Computed values

formation of C* and N* from CN* on the Ir(111) facet with N preadsorbed at an areal density of 5.8 nm⁻², cell cross-section 1.03 nm^2 by r2SCAN+rVV10//rev-vdW-DF2 (remark: the same calculation in rev-vdW-DF2 missed its lab check on clean surfaces' barriers; the barrier may be too high, as the path starts above the reactants' lowest state) => Ea from the adsorbed reactant 2.81 eV, transition-state energy relative to the separately adsorbed products 1.69 eV, difference in gas-referenced transition-state energy between the covered and clean surfaces (covered − clean) 1.63 eV
the reaction NiCp2* → Ni(Cp)* + (Cp)* on Ni/Si-terminated NiSi(111) precovered with 2.6 N(CH3)2 per nm², 1.54 nm² cell by r2SCAN+rVV10//rev-vdW-DF2 (remark: the same calculation in rev-vdW-DF2 missed its lab check on clean surfaces' barriers; only an estimate, as no saddle converged) => Ea from the adsorbed reactant 1.16 eV
reaction Al(CH3)2Cl* → Al(CH3)2* + Cl* on Al-terminated D023-ZrAl3(110) by r2SCAN+rVV10//rev-vdW-DF2 (remark: the same calculation in rev-vdW-DF2 missed its lab check) => Ea from the adsorbed reactant 0.15 eV, ETS − E(gas-phase reactant) -1.47 eV
step Al(CH3CH(CH2)CH3)3* ⟶ Al(CH3CH(CH2)CH3)2* + CH3CH(CH2)CH3* over Al-terminated RuAl(100) bearing 3.7 × 10¹⁴ Cl atoms cm⁻², cell cross-section 1.61 nm^2 by optB88-vdW//rev-vdW-DF2 (remark: the same calculation in rev-vdW-DF2 missed its lab check on clean surfaces' barriers) => Ea from the adsorbed reactant 0.69 eV, ETS − E(gas-phase reactant) -1.51 eV, difference in gas-referenced transition-state energy between the covered and clean surfaces (covered − clean) -0.35 eV
N2H4* → 2 NH2* on Cp-precovered Rh(211) (1.7 Cp/nm²), cell cross-section 1.78 nm^2 by r2SCAN+rVV10//rev-vdW-DF2 (remark: the same calculation in rev-vdW-DF2 missed its lab check on clean surfaces' barriers; the search may have missed a lower arrangement of the layer; the slab's lower magnetic state isn't used) => Ea from the adsorbed reactant 0.42 eV, transition-state energy relative to the separately adsorbed products 2.81 eV
scission of surface-bound CH2C(CH)CH2 into surface-bound CH2CCH and CH2 on the Hf/N termination of HfN(100) by rev-vdW-DF2 (remark: this method missed its lab check) => Ea from the adsorbed reactant 1.67 eV
HfSi(210) surface reaction SiICH3* → SiCH3* + I* (Si-terminated slab, cell edges b < c < a) by optB88-vdW//rev-vdW-DF2 (remark: the same calculation in rev-vdW-DF2 missed its lab check; the top lies below the separated reactants or products) => Ea from the adsorbed reactant 0.17 eV
reaction Ru(acac)3* → Ru(acac)2* + acac* on Ru(10-15) precovered with 1.2 acac per nm², 1.69 nm² cell, acac: acetylacetonate by r2SCAN+rVV10//rev-vdW-DF2 (remark: the same calculation in rev-vdW-DF2 missed its lab check on clean surfaces' barriers; the barrier may be far too high, as the path may not begin at the reactant's lowest pose) => Ea from the adsorbed reactant 0.78 eV, ETS − E(gas-phase reactant) -4.68 eV, difference in gas-referenced transition-state energy between the covered and clean surfaces (covered − clean) 1.07 eV
the reaction AlH2(acac)* → AlH(acac)* + H* on Al-terminated Ni2Al3(10-11), acac: acetylacetonate by RPBE//rev-vdW-DF2 (remark: a bond is so stretched that an adsorbate may be little more than its pieces) => Ea from the adsorbed reactant 0.44 eV
the reaction N2* → 2 N* on Al-terminated NiAl(100) by RPBE//rev-vdW-DF2 => Ea from the adsorbed reactant 0.85 eV, ETS − E(gas-phase reactant) 0.71 eV
SiH(CH3)2(ads) → SiHCH3(ads) + CH3(ads) on Pt(111) by rev-vdW-DF2 (remark: this method missed its lab check; an earlier saddle may be higher; a reactant or product has no intact minimum; further bonds break past the saddle) => Ea from the adsorbed reactant 0.04 eV
reaction Ti(N(CH3)2)3(Cp)* → Ti(cyclo[CCHCHCHCH])(N(CH3)2)3* + H* on Si-terminated C54-TiSi2(111) precovered with 7.7 CH3 per nm², cell cross-section 1.82 nm^2 by rev-vdW-DF2 (remark: this method missed its lab check on clean surfaces' barriers; the surface itself rearranges; an adsorbed state may be short-lived; the barrier may be too high, as the path starts above the reactants' lowest state; the layer rearranges into a higher form than its reference, and a lower one may exist) => Ea from the adsorbed reactant 2.84 eV
reaction Al(CH3CH(CH2)CH3)2(dmap)* → Al(CH3CH(CH2)CH3)(dmap)* + CH3CH(CH2)CH3* on Al/Cu-terminated η2-CuAl(001) (axes b < c < a), dmap: 1-dimethylamino-2-propoxide by rev-vdW-DF2 (remark: this method missed its lab check) => Ea from the adsorbed reactant 0.25 eV, ETS − E(gas-phase reactant) -2.04 eV
the reaction SiBrCl2* → SiCl2* + Br* on Sc/Si-terminated ScSi(010) (axes c < a < b) by rev-vdW-DF2 (remark: this method missed its lab check) => Ea from the adsorbed reactant 0.09 eV
TiCl(ads) → Ti(ads) + Cl(ads) on mixed Si/Ti-terminated Ti5Si3(0001) by r2SCAN+rVV10//rev-vdW-DF2 (remark: the same calculation in rev-vdW-DF2 missed its lab check; run without spin, with rev-vdW-DF2's change with spin added) => Ea from the adsorbed reactant 0.51 eV
elementary step SiCl3F* → SiCl3* + F* on the Si-terminated ZrSi2(021) surface, axes c < a < b by RPBE//rev-vdW-DF2 (remark: a lower path, on which other bonds change too, may exist; DFT didn't follow the whole path; the reactant is unbound in this method, so this means little) => Ea from the adsorbed reactant 1.20 eV
reaction MoH2Cp2* → MoH2(Cp)* + (Cp)* on Mo/Si-terminated tetragonal MoSi2(110) by optB88-vdW//rev-vdW-DF2 (remark: the same calculation in rev-vdW-DF2 missed its lab check) => Ea from the adsorbed reactant 0.31 eV, ETS − E(gas-phase reactant) -2.52 eV
reaction Cu(iPr-amd)* → Cu(CH3CH(CH2)NC(CH3)NCH(CH3)CH3)* + H* on Al-terminated θ-CuAl2(001) precovered with 16.4 H per nm², 1.83 nm² cell, iPr-amd: N,N'-diisopropylacetamidinate by optB88-vdW//rev-vdW-DF2 (remark: the same calculation in rev-vdW-DF2 missed its lab check on clean surfaces' barriers; the surface itself rearranges; the layer rearranges into a higher form than its reference, and a lower one may exist; may include a further rebuilding of the surface) => Ea from the adsorbed reactant 1.99 eV, difference in gas-referenced transition-state energy between the covered and clean surfaces (covered − clean) 0.58 eV
Si3H8* → SiH3SiH2SiH2* + H* on the Ni-terminated δ-Ni2Si(100) surface (b < a < c setting) with 13.4 Si/nm² preadsorbed, cell cross-section 1.05 nm^2 by optB88-vdW//rev-vdW-DF2 (remark: the same calculation in rev-vdW-DF2 missed its lab check on clean surfaces' barriers; the surface itself rearranges) => Ea from the adsorbed reactant 0.71 eV, transition-state energy relative to the separately adsorbed products 1.93 eV, ETS − E(gas-phase reactant) -0.01 eV
Ta(CH3)2Cl2* → Ta(CH3)Cl2* + CH3* on TaN(10-11) (ε phase, N-term.) by RPBE//rev-vdW-DF2 (remark: an earlier saddle may be higher) => Ea from the adsorbed reactant 0.17 eV
the reaction H2O* → OH* + H* on Mo(321) precovered with 7.2 Cl per nm², 1.11 nm² cell by RPBE//rev-vdW-DF2 => Ea from the adsorbed reactant 0.40 eV, transition-state energy relative to the separately adsorbed products 1.51 eV, difference in gas-referenced transition-state energy between the covered and clean surfaces (covered − clean) 0.25 eV
surface step SiCl3OC(CH3)(CHC(CH3)(O))* → acac* + SiCl3* on the Co/Si-terminated CoSi2(110) surface, acac: acetylacetonate by rev-vdW-DF2 (remark: this method missed its lab check; a lower, chelated state may have been missed; only an estimate, as no saddle converged) => Ea from the adsorbed reactant 0.52 eV